Relaxed structures from a DFT study of Cr on Ge's site at the Lomer edge dislocation in Ge (Fd-3m)

They can include metastable forms and reference structures, such as a clean host or a free molecule. Learned potentials proposed many of the starting structures, and made any amorphous part.

The defect in the dipole's cell (CrGe559, charge +1, net moment 3.1 μB), relaxed in r2SCAN:
560
Lattice="19.962 -20.1924 -2.0262 19.9653 20.1924 1.9898 0 0 16.0607" pbc="T T T"
Ge 20.053 -18.034 -0.021
Ge 18.17 -16.551 -0.023
Ge 22.156 -16.588 -0.025
Ge 20.501 -12.266 -0.023
Ge 24.51 -12.26 -0.026
Ge 16.597 -12.212 -0.019
Ge 12.661 -12.089 -0.015
Ge 10.645 -10.77 -0.011
Ge 14.669 -10.769 -0.017
Ge 18.569 -10.791 -0.021
Ge 22.508 -10.809 -0.025
Ge 26.575 -10.83 -0.025
Ge 8.643 -6.78 -0.008
Ge 12.639 -6.778 -0.014
Ge 16.521 -6.61 -0.019
Ge 20.402 -6.481 -0.025
Ge 24.45 -6.416 -0.017
Ge 28.584 -6.256 -0.012
Ge 32.689 -6.323 -0.044
Ge 10.641 -5.483 -0.01
Ge 6.777 -5.273 -0.008
Ge 14.509 -5.27 -0.012
Ge 18.359 -5.052 -0.02
Ge 22.342 -5.016 -0.019
Ge 34.839 -4.959 -0.032
Ge 26.413 -4.889 0.02
Ge 30.684 -4.768 0.017
Ge 9.391 -1.317 -0.011
Ge 11.883 -1.318 -0.008
Ge 5.638 -0.823 -0.005
Ge 15.634 -0.822 -0.017
Ge 1.612 -0.745 -0.004
Ge 19.663 -0.74 -0.021
Ge 23.697 -0.67 -0.019
Ge 37.503 -0.69 -0.037
Ge 33.401 -0.567 -0.02
Ge 27.697 -0.556 0.056
Ge 19.688 -19.442 1.986
Ge 22.343 -15.153 1.983
Ge 18.364 -15.133 1.984
Ge 20.4 -13.695 1.983
Ge 24.43 -13.729 1.981
Ge 16.521 -13.586 1.987
Ge 10.642 -9.432 1.996
Ge 14.667 -9.427 1.989
Ge 18.571 -9.395 1.986
Ge 22.513 -9.354 1.981
Ge 26.583 -9.321 1.98
Ge 30.613 -9.319 1.979
Ge 8.627 -8.111 2
Ge 12.661 -8.11 1.995
Ge 16.597 -7.981 1.99
Ge 20.498 -7.91 1.984
Ge 24.511 -7.896 1.981
Ge 28.593 -7.798 1.979
Ge 10.639 -4.181 1.997
Ge 6.868 -3.911 2
Ge 14.41 -3.91 1.994
Ge 18.153 -3.635 1.986
Ge 22.131 -3.577 1.981
Ge 35.025 -3.499 1.975
Ge 26.293 -3.313 1.979
Ge 30.75 -3.192 1.982
Ge 8.867 -2.607 1.996
Ge 12.41 -2.606 2.001
Ge 5.196 -2.221 2.002
Ge 16.084 -2.218 1.993
Ge 20.03 -2.145 1.989
Ge 24.042 -2.092 1.985
Ge 37.187 -2.114 1.97
Cr 28.421 -1.979 1.978
Ge 33.062 -2.021 1.974
Ge 8.274 1.972 2
Ge 13.001 1.971 1.995
Ge 4.11 2.114 2.003
Ge 17.167 2.112 1.992
Ge 21.186 2.161 1.988
Ge 25.127 2.231 1.984
Ge 36.065 2.217 1.97
Ge 28.831 2.605 1.976
Ge 32.371 2.584 1.978
Ge 10.637 3.245 1.997
Ge 6.304 3.5 1.999
Ge 14.972 3.496 1.996
Ge 19.086 3.601 1.994
Ge 23.069 3.65 1.991
Ge 26.826 3.903 1.982
Ge 34.375 3.893 1.974
Ge 30.609 4.172 1.978
Ge 8.623 7.84 1.998
Ge 12.667 7.834 1.996
Ge 16.746 7.919 1.994
Ge 20.752 7.919 1.991
Ge 24.654 7.978 1.985
Ge 28.591 8.102 1.981
Ge 10.647 9.349 1.999
Ge 14.683 9.345 1.994
Ge 18.746 9.371 1.993
Ge 22.683 9.396 1.988
Ge 26.585 9.421 1.985
Ge 24.732 13.577 1.985
Ge 16.841 13.737 1.989
Ge 20.862 13.698 1.989
Ge 22.898 15.133 1.988
Ge 18.927 15.16 1.99
Ge 26.414 -4.888 3.939
Ge 30.686 -4.771 3.943
Ge 27.702 -0.558 3.903
Ge 20.054 -18.034 3.994
Ge 18.172 -16.55 3.992
Ge 22.157 -16.587 3.99
Ge 20.501 -12.266 3.991
Ge 24.51 -12.26 3.988
Ge 16.597 -12.213 3.994
Ge 12.662 -12.09 4
Ge 10.646 -10.77 4.004
Ge 14.67 -10.769 3.998
Ge 18.569 -10.791 3.993
Ge 22.508 -10.809 3.988
Ge 26.575 -10.83 3.985
Ge 8.643 -6.78 4.008
Ge 12.64 -6.779 4.002
Ge 16.521 -6.61 3.998
Ge 20.402 -6.481 3.99
Ge 24.451 -6.415 3.977
Ge 28.584 -6.256 3.971
Ge 32.69 -6.324 4
Ge 10.642 -5.483 4.005
Ge 6.777 -5.273 4.007
Ge 14.509 -5.27 4.003
Ge 18.359 -5.052 3.994
Ge 22.342 -5.015 3.986
Ge 34.84 -4.959 3.982
Ge 9.392 -1.317 4.004
Ge 11.883 -1.318 4.008
Ge 5.638 -0.823 4.011
Ge 15.634 -0.822 3.999
Ge 1.612 -0.745 4.012
Ge 19.664 -0.739 3.996
Ge 23.697 -0.671 3.987
Ge 37.503 -0.69 3.977
Ge 33.401 -0.567 3.968
Ge 7.864 0.555 4.008
Ge 13.411 0.555 4.003
Ge 3.764 0.696 4.011
Ge 17.513 0.695 4.001
Ge 21.552 0.757 3.999
Ge 35.617 0.819 3.977
Ge 25.568 0.859 4.01
Ge 29.321 1.272 3.966
Ge 31.831 1.28 3.973
Ge 10.641 4.782 4.005
Ge 6.439 4.964 4.007
Ge 14.844 4.959 4.003
Ge 18.904 5.034 4.001
Ge 22.88 5.062 3.998
Ge 26.737 5.265 3.987
Ge 34.476 5.261 3.978
Ge 30.61 5.476 3.982
Ge 8.593 6.319 4.006
Ge 12.69 6.315 4.004
Ge 16.818 6.453 4.003
Ge 20.846 6.494 4.001
Ge 24.728 6.608 3.995
Ge 28.611 6.77 3.989
Ge 32.611 6.771 3.983
Ge 14.688 10.847 4.003
Ge 18.751 10.822 4.001
Ge 22.685 10.79 3.995
Ge 26.584 10.762 3.993
Ge 24.658 12.207 3.993
Ge 16.755 12.275 4.001
Ge 20.76 12.273 3.997
Ge 12.686 12.369 4.004
Ge 19.132 16.594 3.998
Ge 23.094 16.55 3.996
Ge 21.222 18.039 3.993
Ge 28.227 -1.936 5.947
Ge 19.685 -19.441 6.001
Ge 22.343 -15.153 5.998
Ge 18.364 -15.132 5.999
Ge 20.4 -13.695 5.998
Ge 24.43 -13.729 5.995
Ge 16.521 -13.585 6.001
Ge 10.643 -9.433 6.011
Ge 14.667 -9.429 6.006
Ge 18.571 -9.396 6.001
Ge 22.514 -9.352 5.992
Ge 26.583 -9.319 5.99
Ge 30.611 -9.319 5.991
Ge 8.628 -8.112 6.016
Ge 12.661 -8.11 6.01
Ge 16.596 -7.982 6.006
Ge 20.497 -7.91 5.998
Ge 24.514 -7.893 5.986
Ge 28.593 -7.793 5.977
Ge 10.639 -4.181 6.013
Ge 6.865 -3.91 6.016
Ge 14.413 -3.909 6.009
Ge 18.163 -3.635 6
Ge 22.154 -3.585 5.994
Ge 26.274 -3.48 5.985
Ge 34.955 -3.492 5.987
Ge 30.614 -3.24 5.963
Ge 8.866 -2.606 6.011
Ge 12.411 -2.606 6.016
Ge 5.19 -2.221 6.018
Ge 16.09 -2.218 6.008
Ge 20.045 -2.147 6.003
Ge 24.072 -2.094 5.991
Ge 37.15 -2.107 5.985
Ge 32.979 -1.97 5.983
Ge 8.274 1.972 6.015
Ge 13.002 1.971 6.011
Ge 4.111 2.114 6.018
Ge 17.168 2.112 6.008
Ge 21.187 2.16 6.005
Ge 25.126 2.24 6.009
Ge 36.066 2.218 5.983
Ge 28.83 2.589 5.978
Ge 32.377 2.582 5.975
Ge 10.637 3.246 6.013
Ge 6.305 3.501 6.014
Ge 14.973 3.496 6.012
Ge 19.087 3.601 6.011
Ge 23.065 3.655 6.013
Ge 26.832 3.903 5.995
Ge 34.378 3.895 5.983
Ge 30.607 4.163 5.982
Ge 8.623 7.84 6.013
Ge 12.667 7.834 6.012
Ge 16.747 7.919 6.011
Ge 20.752 7.919 6.008
Ge 24.654 7.979 6.001
Ge 28.592 8.102 5.995
Ge 10.647 9.349 6.011
Ge 14.683 9.346 6.012
Ge 18.746 9.371 6.01
Ge 22.683 9.397 6.004
Ge 26.586 9.421 6.001
Ge 24.733 13.577 6.001
Ge 16.841 13.738 6.012
Ge 20.863 13.699 6.007
Ge 22.899 15.133 6.003
Ge 18.928 15.16 6.005
Ge 20.054 -18.033 8.009
Ge 22.157 -16.587 8.006
Ge 18.173 -16.548 8.007
Ge 20.501 -12.266 8.005
Ge 24.51 -12.259 8.002
Ge 16.596 -12.215 8.011
Ge 12.659 -12.096 8.015
Ge 10.647 -10.771 8.02
Ge 14.667 -10.773 8.013
Ge 18.568 -10.792 8.009
Ge 22.508 -10.808 8.001
Ge 26.575 -10.828 7.999
Ge 8.641 -6.779 8.023
Ge 12.639 -6.778 8.016
Ge 16.52 -6.61 8.012
Ge 20.4 -6.483 8.005
Ge 24.434 -6.437 8.001
Ge 28.563 -6.292 7.998
Ge 32.661 -6.302 7.996
Ge 10.64 -5.483 8.021
Ge 6.774 -5.273 8.023
Ge 14.509 -5.271 8.018
Ge 18.359 -5.053 8.01
Ge 22.341 -5.02 8.003
Ge 34.818 -4.952 7.996
Ge 26.404 -4.938 7.996
Ge 30.611 -4.759 7.988
Ge 9.392 -1.317 8.019
Ge 11.884 -1.318 8.023
Ge 5.636 -0.824 8.026
Ge 15.64 -0.823 8.014
Ge 1.608 -0.745 8.027
Ge 19.675 -0.742 8.01
Ge 23.721 -0.687 8.003
Ge 37.496 -0.69 7.993
Ge 27.829 -0.552 7.99
Ge 33.391 -0.556 7.992
Ge 7.863 0.555 8.023
Ge 13.414 0.554 8.019
Ge 3.762 0.696 8.026
Ge 17.52 0.694 8.016
Ge 21.567 0.752 8.012
Ge 25.601 0.832 8.004
Ge 35.617 0.825 7.993
Ge 29.361 1.315 7.995
Ge 31.856 1.312 7.997
Ge 10.641 4.782 8.021
Ge 6.439 4.964 8.022
Ge 14.844 4.959 8.019
Ge 18.906 5.034 8.017
Ge 22.881 5.064 8.017
Ge 26.742 5.265 8.002
Ge 34.476 5.26 7.991
Ge 30.609 5.467 7.994
Ge 8.592 6.319 8.02
Ge 12.69 6.315 8.019
Ge 16.818 6.453 8.02
Ge 20.846 6.495 8.019
Ge 24.73 6.608 8.009
Ge 28.615 6.769 8.003
Ge 32.609 6.766 7.995
Ge 14.692 10.842 8.025
Ge 18.751 10.822 8.018
Ge 22.686 10.79 8.012
Ge 26.585 10.761 8.009
Ge 24.659 12.206 8.009
Ge 16.756 12.272 8.018
Ge 20.761 12.272 8.013
Ge 12.689 12.358 8.023
Ge 19.104 16.595 8.013
Ge 23.084 16.551 8.011
Ge 21.207 18.04 8.009
Ge 19.685 -19.441 10.016
Ge 22.343 -15.152 10.014
Ge 18.364 -15.131 10.016
Ge 20.401 -13.693 10.014
Ge 24.43 -13.727 10.011
Ge 16.521 -13.585 10.021
Ge 10.642 -9.433 10.026
Ge 14.666 -9.429 10.019
Ge 18.57 -9.397 10.017
Ge 22.509 -9.359 10.011
Ge 26.577 -9.328 10.011
Ge 30.608 -9.323 10.009
Ge 8.627 -8.112 10.03
Ge 12.66 -8.11 10.025
Ge 16.596 -7.982 10.02
Ge 20.496 -7.911 10.014
Ge 24.507 -7.904 10.011
Ge 28.586 -7.808 10.01
Ge 10.639 -4.181 10.028
Ge 6.864 -3.91 10.031
Ge 14.414 -3.91 10.024
Ge 18.165 -3.636 10.016
Ge 22.155 -3.589 10.012
Ge 26.273 -3.484 10.01
Ge 34.95 -3.492 10.005
Ge 30.614 -3.238 10.009
Ge 8.866 -2.606 10.027
Ge 12.412 -2.606 10.031
Ge 5.188 -2.221 10.033
Ge 16.091 -2.219 10.023
Ge 20.048 -2.148 10.02
Ge 24.074 -2.098 10.015
Ge 37.147 -2.107 10.001
Ge 28.243 -1.96 10.011
Ge 32.979 -1.965 10.005
Ge 8.274 1.972 10.03
Ge 13.004 1.97 10.026
Ge 4.11 2.114 10.033
Ge 17.172 2.111 10.022
Ge 21.196 2.155 10.018
Ge 25.152 2.221 10.014
Ge 36.066 2.221 10.001
Ge 28.835 2.602 10.005
Ge 32.384 2.598 10.008
Ge 10.637 3.245 10.028
Ge 6.304 3.501 10.029
Ge 14.975 3.495 10.027
Ge 19.093 3.598 10.025
Ge 23.08 3.642 10.021
Ge 26.835 3.907 10.012
Ge 34.385 3.905 10.004
Ge 30.612 4.173 10.008
Ge 8.622 7.84 10.028
Ge 12.666 7.834 10.027
Ge 16.747 7.917 10.029
Ge 20.751 7.922 10.022
Ge 24.657 7.977 10.016
Ge 28.595 8.099 10.011
Ge 10.644 9.35 10.025
Ge 14.684 9.342 10.03
Ge 18.745 9.372 10.025
Ge 22.685 9.395 10.019
Ge 26.589 9.419 10.016
Ge 24.729 13.578 10.016
Ge 16.827 13.742 10.024
Ge 20.855 13.7 10.021
Ge 22.893 15.133 10.018
Ge 18.917 15.162 10.02
Ge 20.054 -18.034 12.024
Ge 22.157 -16.587 12.02
Ge 18.172 -16.549 12.023
Ge 20.501 -12.266 12.023
Ge 24.51 -12.259 12.021
Ge 16.597 -12.212 12.027
Ge 12.662 -12.09 12.03
Ge 10.646 -10.77 12.035
Ge 14.67 -10.769 12.028
Ge 18.569 -10.791 12.025
Ge 22.508 -10.809 12.022
Ge 26.575 -10.828 12.022
Ge 8.641 -6.78 12.038
Ge 12.639 -6.778 12.031
Ge 16.52 -6.611 12.027
Ge 20.4 -6.483 12.021
Ge 24.435 -6.437 12.02
Ge 28.563 -6.291 12.022
Ge 32.66 -6.302 12.019
Ge 10.64 -5.483 12.036
Ge 6.774 -5.273 12.037
Ge 14.509 -5.271 12.033
Ge 18.359 -5.053 12.025
Ge 22.341 -5.021 12.024
Ge 34.818 -4.952 12.015
Ge 26.404 -4.938 12.024
Ge 30.61 -4.758 12.03
Ge 9.392 -1.317 12.034
Ge 11.884 -1.318 12.038
Ge 5.636 -0.824 12.04
Ge 15.639 -0.823 12.029
Ge 1.608 -0.745 12.042
Ge 19.675 -0.743 12.026
Ge 23.721 -0.687 12.025
Ge 37.496 -0.69 12.009
Ge 27.829 -0.551 12.031
Ge 33.391 -0.555 12.016
Ge 7.863 0.555 12.038
Ge 13.413 0.554 12.034
Ge 3.761 0.696 12.04
Ge 17.52 0.694 12.031
Ge 21.567 0.752 12.028
Ge 25.601 0.832 12.026
Ge 35.616 0.825 12.009
Ge 29.361 1.316 12.017
Ge 31.856 1.312 12.019
Ge 10.64 4.782 12.035
Ge 6.438 4.965 12.037
Ge 14.844 4.958 12.033
Ge 18.907 5.031 12.03
Ge 22.881 5.064 12.021
Ge 26.742 5.265 12.022
Ge 34.476 5.26 12.017
Ge 30.609 5.466 12.023
Ge 8.592 6.32 12.036
Ge 12.689 6.314 12.034
Ge 16.821 6.448 12.033
Ge 20.847 6.494 12.027
Ge 24.731 6.607 12.024
Ge 28.615 6.769 12.021
Ge 32.609 6.766 12.016
Ge 18.747 10.823 12.031
Ge 22.684 10.791 12.025
Ge 26.584 10.761 12.022
Ge 14.681 10.852 12.033
Ge 24.657 12.206 12.023
Ge 16.749 12.276 12.031
Ge 20.757 12.273 12.027
Ge 12.67 12.377 12.034
Ge 19.101 16.595 12.029
Ge 23.082 16.551 12.026
Ge 21.204 18.039 12.024
Ge 19.688 -19.442 14.031
Ge 22.342 -15.153 14.029
Ge 18.364 -15.133 14.031
Ge 20.4 -13.695 14.03
Ge 24.43 -13.729 14.027
Ge 16.522 -13.585 14.035
Ge 10.642 -9.432 14.042
Ge 14.667 -9.428 14.035
Ge 18.571 -9.395 14.032
Ge 22.514 -9.352 14.031
Ge 26.583 -9.319 14.032
Ge 30.611 -9.319 14.027
Ge 8.627 -8.112 14.046
Ge 12.661 -8.11 14.04
Ge 16.597 -7.981 14.036
Ge 20.498 -7.91 14.031
Ge 24.513 -7.893 14.036
Ge 28.592 -7.792 14.043
Ge 10.638 -4.181 14.043
Ge 6.865 -3.911 14.045
Ge 14.413 -3.91 14.039
Ge 18.163 -3.636 14.031
Ge 22.154 -3.585 14.03
Ge 26.276 -3.479 14.034
Ge 34.955 -3.491 14.024
Ge 8.866 -2.606 14.041
Ge 12.411 -2.607 14.046
Ge 5.19 -2.221 14.048
Ge 16.09 -2.218 14.039
Ge 20.045 -2.147 14.036
Ge 24.073 -2.094 14.04
Ge 37.15 -2.108 14.016
Ge 32.979 -1.97 14.026
Ge 8.274 1.972 14.045
Ge 13.002 1.971 14.04
Ge 4.11 2.114 14.048
Ge 17.168 2.112 14.037
Ge 21.187 2.159 14.033
Ge 25.125 2.241 14.017
Ge 36.066 2.218 14.019
Ge 28.831 2.588 14.034
Ge 32.377 2.582 14.041
Ge 10.636 3.245 14.042
Ge 6.304 3.501 14.044
Ge 14.973 3.496 14.041
Ge 19.088 3.599 14.039
Ge 23.065 3.655 14.028
Ge 26.833 3.902 14.03
Ge 34.377 3.896 14.025
Ge 30.608 4.163 14.035
Ge 8.622 7.839 14.044
Ge 12.666 7.834 14.042
Ge 16.748 7.916 14.037
Ge 20.753 7.918 14.035
Ge 24.654 7.978 14.03
Ge 28.592 8.101 14.027
Ge 10.644 9.35 14.045
Ge 14.684 9.342 14.037
Ge 18.747 9.369 14.037
Ge 22.683 9.396 14.032
Ge 26.586 9.421 14.03
Ge 24.729 13.578 14.03
Ge 16.827 13.742 14.039
Ge 20.856 13.7 14.036
Ge 22.893 15.133 14.033
Ge 18.917 15.161 14.036
Ge 30.614 -3.24 14.055
Ge 28.229 -1.935 14.074
Ge 13.41 0.554 16.049
Ge 17.512 0.695 16.046
Ge 21.552 0.756 16.041
Ge 35.617 0.819 16.024
Ge 25.565 0.862 16.019
Ge 29.319 1.273 16.047
Ge 31.831 1.28 16.043
Ge 14.844 4.959 16.048
Ge 18.904 5.033 16.045
Ge 22.88 5.062 16.041
Ge 26.737 5.265 16.036
Ge 34.476 5.261 16.03
Ge 30.61 5.476 16.034
Ge 12.69 6.314 16.049
Ge 16.818 6.453 16.047
Ge 20.846 6.494 16.044
Ge 24.728 6.608 16.038
Ge 28.611 6.77 16.035
Ge 32.611 6.771 16.028
Ge 14.692 10.841 16.041
Ge 18.752 10.82 16.044
Ge 22.685 10.789 16.04
Ge 26.584 10.761 16.037
Ge 24.658 12.206 16.038
Ge 16.756 12.272 16.044
Ge 20.76 12.271 16.042
Ge 12.689 12.36 16.045
Ge 19.105 16.595 16.044
Ge 23.084 16.55 16.041
Ge 21.207 18.039 16.039
Ge 7.864 0.555 16.053
Ge 3.764 0.696 16.055
Ge 10.64 4.782 16.05
Ge 6.439 4.964 16.053
Ge 8.592 6.319 16.052
